Calculated properties

WNCl3 in P-1 was studied in r2SCAN+D4, where its density equals 4.01 g/cm³ and its energy above the convex hull of competing phases equals -6 meV per atom.